Zr2Ir3Sn2 (space group R3m)
functional: r²SCAN
formation energy: -0.8 eV/atom